Calculated properties

Compound & Space group & System & Method & Remark & Formation energy E$_f$ [eV] \\
\hline
In$_2$Pt$_5$Rh & Pbam & neutral Pt vacancy (site 3 of 3), pure-element reservoirs, 32-atom supercell & WC & doubtful: it includes the strain energy of another functional's geometry & 1.54 \\
Sn$_2$Pd$_6$P & P31m & neutral C interstitial, pure-element reservoirs, 27-atom supercell & rev-vdW-DF2 & doubtful: it includes the strain energy of another functional's geometry & 3.93 \\
SnHgSr & Cmc2$_1$ & neutral C interstitial, pure-element reservoirs, 24-atom supercell & vdW-DF3-opt1 & doubtful: it includes the strain energy of another functional's geometry & 3.62 \\
AgCs$_2$Cl & Cmcm & neutral Cl vacancy, pure-element reservoirs, 40-atom supercell & hybrid DFT (HSE06) & doubtful: it includes the strain energy of another functional's geometry & 4.41 \\
Ba2OsHO6 & Cm & neutral O vacancy (site 4 of 5), 30-atom cell, from the pure elements & DFT (PBEsol) & not the ground state; doubtful: the cell isn't fully relaxed & 3.42 \\
In$_2$PdPtBa & P4/nmm & neutral interstitial Ba, pure-element reservoirs, 30-atom supercell & SOGGA & doubtful: it includes the strain energy of another functional's geometry & 1.18 \\
AlCu$_4$Sc & F$\bar{4}$3m & neutral N interstitial, pure-element reservoirs, 24-atom supercell & PET-OMAD-S (machine-learned potential) & - & 0.06 \\
TaLaSr$_2$O$_6$ & P2$_1$/c & neutral Ta-on-La antisite, pure-element reservoirs, 40-atom supercell & DFT (PBEsol) & - & 3.65 \\
TiSi2C3 & Cm & neutral Si vacancy (site 2 of 4), 48-atom cell, from the pure elements & DFT (r2SCAN) & - & 5.57 \\
AlGaCa$_2$ & Cmcm & neutral Ga-on-Al antisite, pure-element reservoirs, 32-atom supercell & DFT (PBEsol) & - & -0.24 \\
NbCo2Pt & P4/mmm & neutral Nb-on-Pt antisite, 32-atom cell, from the pure elements & r2SCAN+rVV10 & - & 1.93 \\
GaIn$_3$Mg$_4$Ba$_2$ & P$\bar{4}$m2 & neutral Mg vacancy (site 2 of 3), pure-element reservoirs, 30-atom supercell & hybrid DFT (HSE06) & doubtful: it includes the strain energy of another functional's geometry & 1.09 \\
Co$_6$Sc$_2$B & Fm$\bar{3}$m & neutral Co vacancy, pure-element reservoirs, 36-atom supercell & DFT (PBEsol) & - & 1.29 \\
Mg6CdZnO8 & Cmmm & neutral O vacancy (next to 2 Cd, 2 Mg and 2 Zn), 32-atom cell, from the pure elements & r2SCAN+rVV10 & - & 4.38 \\
Mo$_4$S$_5$SeTe$_2$ & Pm & neutral S vacancy (site 3 of 5), pure-element reservoirs, 24-atom supercell & MACE-MPA-0+D3(BJ) (machine-learned potential) & - & 3.37 \\
MoWZr$_2$C$_4$ & P2/m & neutral C vacancy (next to 1 Mo, 2 W and 3 Zr), pure-element reservoirs, 32-atom supercell & r2SCAN+SOC & doubtful: it includes the strain energy of another functional's geometry & 0.33 \\
GaIn$_3$P$_2$As$_2$ & P$\bar{4}$m2 & neutral P vacancy (next to 2 Ga and 2 In), pure-element reservoirs, 32-atom supercell & DFT (r2SCAN) & - & 2.82 \\
Ga$_3$PSb$_2$ & R3 & neutral Sb vacancy (site 2 of 2), pure-element reservoirs, 24-atom supercell & SevenNet-0 (machine-learned potential) & - & 1.27 \\
KMnCl$_3$ (potassium manganese chloride) & P$\bar{1}$ & neutral Cl vacancy (site 3 of 3), pure-element reservoirs, 30-atom supercell & PET-OMat-S (machine-learned potential) & - & 3.45 \\
GeSi$_4$C$_5$ & C2 & neutral C vacancy (site 3 of 3), pure-element reservoirs, 40-atom supercell & hybrid DFT (HSE06) & doubtful: it includes the strain energy of another functional's geometry & 3.58 \\
W5Mo3 & R32 & neutral Mo vacancy, 32-atom cell, W-rich & r2SCAN+SOC & doubtful: it includes the strain energy of another functional's geometry & 4.04 \\
CdVI$_4$ & - & neutral vanadium vacancy in a sheet, pure-element reservoirs, 36-atom supercell & DFT (r2SCAN) & - & 2.46 \\
Cu$_3$Au$_8$ & C2/m & neutral H interstitial, 33-atom supercell, Cu-rich conditions & DFT (r2SCAN) & - & 0.70 \\
Ga$_2$CuTe$_4$ & P$\bar{4}$2m & neutral Ga-on-Cu antisite, pure-element reservoirs, 28-atom supercell & hybrid DFT (HSE06) & doubtful: it includes the strain energy of another functional's geometry & -1.36 \\
Pt$_3$Mo$_7$W$_2$ & Pm & neutral Mo vacancy (site 3 of 4), pure-element reservoirs, 24-atom supercell & hybrid DFT (HSE06) & doubtful: it includes the strain energy of another functional's geometry & 2.65 \\
Pt$_9$TiHf$_2$ & P4/mmm & neutral Pt vacancy (site 3 of 4), pure-element reservoirs, 24-atom supercell & hybrid DFT (HSE06) & doubtful: it includes the strain energy of another functional's geometry & 2.61 \\
WTi$_2$Ge$_2$ & P4/mbm & neutral N interstitial, pure-element reservoirs, 30-atom supercell & DFT (PBEsol) & - & -0.98 \\
Pt$_9$NbZr$_2$ & P4/mmm & neutral Nb-on-Zr antisite, pure-element reservoirs, 24-atom supercell & SCAN & doubtful: it includes the strain energy of another functional's geometry & 2.49 \\
Mn$_2$WSi & P4/mmm & neutral Si vacancy, pure-element reservoirs, 32-atom supercell & r2SCAN+rVV10 & - & 4.15 \\
AgV$_2$O$_6$ & P$\bar{1}$ & neutral O vacancy (site 3 of 3), pure-element reservoirs, 36-atom supercell & DFT (PBEsol) & - & 1.79 \\
Sn$_3$Pt$_4$MgCa$_2$ & P$\bar{4}$m2 & neutral interstitial Sn, pure-element reservoirs, 30-atom supercell & SevenNet-0 (machine-learned potential) & - & 1.18 \\
IrPbKH$_6$ & P3m1 & neutral Pb vacancy, pure-element reservoirs, 72-atom supercell & DFT (PBEsol) & - & 1.88 \\